Computed values

Within LC-ωPBE, cubic MgSnF6 (space group Fm-3m) (pressure: 16 GPa) is found to have a calculated smallest direct gap of 14.47 eV.

Within AM05, hexagonal Ni2GaZn (space group P6_3/mmc) is found to have a calculated band gap of 0.00 eV.